{"formula": "aqueous cleavage of the Si-H bond of Si(CH3)3-H (a cluster model of hydrogen-rich SiC or SiCO) by water", "case": "+3 explicit H2O, pure H2O, direct, no adduct", "xc": "LC-ωPBE-D3(BJ)/SMD//B3LYP-D4", "remark": "this method missed its lab check", "activation free energy at 25 °C (largest rise from the reactants or any earlier minimum) [kJ mol⁻¹]": 163.2, "decadic logarithm of the Eyring–Polanyi rate per bond in s⁻¹ at 25 °C in neat water": -15.8}
{"formula": "HF attack on a Ti(OH)3-OTi(OH)3 cluster representing TiO2 with Ti–O bond rupture in aqueous medium", "case": "1 further explicit water, etchant at 1 mol/L, an alternative to the lowest path found, a path on which the metal first binds the new group", "xc": "ωB97M-V/C-PCM//B3LYP-D4", "remark": "this method missed its lab check; the metal has fewer neighbors than in many solids, so may react far more easily than its film; the metal may hold too few waters; ωB97M-V's barriers on metals are below measured ones; forms with a further bridge, which can be much lower, were left out", "activation free energy at 25 °C (largest rise from the reactants or any earlier minimum) [kJ mol⁻¹]": 69.1}
{"formula": "F⁻-containing aqueous H2O2 oxidation of the Si-C bond of Si(OSiH3)2(OH)-CH3 (cluster model of a low-k dielectric organosilicate)", "case": "+3 explicit H2O, [preassociated etchant] = 1 M, stepwise oxidation", "xc": "ωB97M-V/C-PCM//B3LYP-D4", "remark": "this method missed its lab check; probably too high, as this functional overestimates saddles with a long O-O bond", "activation free energy at 25 °C (largest rise from the reactants or any earlier minimum) [kJ mol⁻¹]": 160.1, "log10 of the per-bond transition state theory rate in s⁻¹ at 25 °C with 1 M preformed etchant complex": -15.2}
{"formula": "the aqueous oxidation of the Si-Si bond of SiH(SiH3)2-SiH3 (a cluster model of silicon) by H2O2", "case": "no further explicit waters, etchant at 1 mol/L, one-step oxidation", "xc": "PBE0-D3(BJ)/SMD//B3LYP-D4", "remark": "this method missed its lab check; another saddle is lower in this method", "activation free energy at 25 °C (largest rise from the reactants or any earlier minimum) [kJ mol⁻¹]": 164.8, "log10 of the Eyring rate constant per bond (s⁻¹) at 25 °C and 1 M etchant": -16.1}
{"formula": "H3PO4-mediated scission of the Si–O bond of Si(C6H5)(OH)2-OSiH3, a cluster model of a low-κ film or a silane monolayer, in water", "case": "with 3 extra explicit water molecules and 1 M etchant, via an associative route other than the lowest route identified", "xc": "r2SCAN-D4/SMD//B3LYP-D4", "remark": "this method missed its lab check", "activation free energy at 25 °C (largest rise from the reactants or any earlier minimum) [kJ mol⁻¹]": 74.9}
{"formula": "the aqueous cleavage of the Sn-O bond of Sn(CH3)2(OH)-OSn(OH)2CH3 (a cluster model of a tin-oxo resist) by HF", "case": "3 further explicit waters, etchant at 1 mol/L, a path on which the metal first binds the new group", "xc": "PBE0-D3(BJ)/SMD//B3LYP-D4", "remark": "this method missed its lab check; the metal has fewer neighbors than in many solids, so may react far more easily than its film; the metal may hold too few waters; ωB97M-V's barriers on metals are below measured ones; forms with a further bridge, which can be much lower, were left out", "activation free energy at 25 °C (largest rise from the reactants or any earlier minimum) [kJ mol⁻¹]": 30.0, "log10 of the Eyring rate constant per bond (s⁻¹) at 25 °C and 1 M etchant": 7.5}
{"formula": "neutral Si–O bond hydrolysis in Si(OH)3–OSi(OSiH3)3 (SiO2 cluster model) in water", "case": "+3 explicit H2O, pure H2O, associative, not the lowest path found", "xc": "ωB97M-V/SMD//B3LYP-D4", "remark": "this method missed its lab check", "activation free energy at 25 °C (largest rise from the reactants or any earlier minimum) [kJ mol⁻¹]": 78.2}
{"formula": "the aqueous cleavage of the Ge-O bond of Ge(GeH3)3-OGeH3 (a cluster model of germanium's native oxide) by F⁻", "case": "3 further explicit waters, etchant at 1 mol/L, associative path", "xc": "r2SCAN-D4/SMD//B3LYP-D4", "remark": "this method missed its lab check; rough, as its top isn't a saddle", "activation free energy at 25 °C (largest rise from the reactants or any earlier minimum) [kJ mol⁻¹]": 77.3, "log10 of the Eyring rate constant per bond (s⁻¹) at 25 °C and 1 M etchant": -0.8}
{"formula": "Si–Ge bond cleavage in SiH(GeH3)2-GeH3 (SiGe cluster model) by HF2⁻ and NH4⁺ in aqueous solution", "case": "associative alternative to the most favorable pathway found, 1 M etchant as a preformed complex, 3 added explicit waters", "xc": "ωB97M-V/SMD//B3LYP-D4", "remark": "this method missed its lab check; ωB97M-V's barriers for Ge and SiGe are far above those from measured etch rates", "activation free energy at 25 °C (largest rise from the reactants or any earlier minimum) [kJ mol⁻¹]": 101.1}
{"formula": "breaking of the Si-N bond by OH⁻(aq) in SiN_x modeled as the cluster Si(NH2)2F-NHSiH3", "case": "6 additional explicit water molecules, 1 M etchant, associative mechanism", "xc": "r2SCAN-D4/SMD//B3LYP-D4", "remark": "this method missed its lab check; ωB97M-V's Si-N barriers are far below those from measured etch rates", "activation free energy at 25 °C (largest rise from the reactants or any earlier minimum) [kJ mol⁻¹]": 41.0, "log10 of the Eyring rate constant per bond (s⁻¹) at 25 °C and 1 M etchant": 5.6}
{"formula": "the aqueous cleavage of the Ta-O bond of TaO(OH)2-OTaO(OH)2 (a cluster model of Ta2O5) by H3PO4", "case": "no further explicit waters, etchant at 1 mol/L, an alternative to the lowest path found, a path on which the metal first binds the new group", "xc": "ωB97M-V/SMD//B3LYP-D4", "remark": "this method missed its lab check; the metal has fewer neighbors than in many solids, so may react far more easily than its film; the metal may hold too few waters; ωB97M-V's barriers on metals are below measured ones; forms with a further bridge, which can be much lower, were left out", "activation free energy at 25 °C (largest rise from the reactants or any earlier minimum) [kJ mol⁻¹]": 77.5}
{"formula": "cleavage by aqueous H3PO4 of the Zr–N bond in a Zr(OH)3-NH2 cluster modeling the oxidized surface of zirconium nitride", "case": "pathway other than the lowest located, new ligand first coordinates at the metal center, 3 additional waters treated explicitly, 1 molar etchant", "xc": "ωB97M-V/C-PCM//B3LYP-D4", "remark": "this method missed its lab check; the metal has fewer neighbors than in many solids, so may react far more easily than its film; the metal may hold too few waters; ωB97M-V's barriers on metals are below measured ones", "activation free energy at 25 °C (largest rise from the reactants or any earlier minimum) [kJ mol⁻¹]": 76.7}